| Compound | Case | Theory | B–Si nearest-neighbour bond length for charge -1 [Å] | B displacement from the ideal lattice site, charge state -1 [Å] | B–Si nearest-neighbour bond length for charge -2 [Å] | B displacement from the ideal lattice site, charge state -2 [Å] |
|---|---|---|---|---|---|---|
| sinoite (Si$_2$ON$_2$) | B-on-O substitution | HSE06 | 1.86 | 0.49 | 1.86 | 0.56 |